Computed values

α-Al2O3 in R-3c, No. 167, point defect Rh_Al, charge -3, spin 1/2, about C1 symmetry, nucleus: O with 4 Al at 1.85 to 2.00 Å, 2.97 Å from the atom with the most spin | PBEsol on HSE06 geometries (remark: this charge is never the stable one) | ¹⁷O A_iso: -18.6 MHz | anisotropic ¹⁷O hyperfine coupling constant b (A∥ = a + 2b): -2.62 MHz | electric quadrupole interaction constant eQV_zz/h of O-17: 2.07 MHz | site spin magnetisation (Voronoi-cell integration): 0.026 electrons
monoclinic HfO2 in P21/c, No. 14, Al_Hf-Zr_Hf associate, charge 0, spin 1/2, about C1 symmetry, nucleus: O with 1 Al at 1.85 Å and 2 Hf at 2.04 to 2.13 Å, 2.65 Å from the atom with the most spin | PBEsol on HSE06 geometries (remark: a lower, rearranged state exists) | ¹⁷O A_iso: -6.69 MHz | anisotropic ¹⁷O hyperfine coupling constant b (A∥ = a + 2b): -12.5 MHz | electric quadrupole interaction constant eQV_zz/h of O-17: -0.87 MHz | site spin magnetisation (Voronoi-cell integration): 0.080 electrons
baddeleyite (ZrO2), point defect Cr_Zr, charge 0, spin 1, about C1 symmetry, nucleus: O with 3 Zr at 2.06 to 2.15 Å, 2.8 Å from the atom with the most spin | PBEsol on HSE06 geometries | ¹⁷O A_iso: -2.83 MHz | anisotropic ¹⁷O hyperfine coupling constant b (A∥ = a + 2b): -1.15 MHz | electric quadrupole interaction constant eQV_zz/h of O-17: 1.76 MHz | site spin magnetisation (Voronoi-cell integration): 0.011 electrons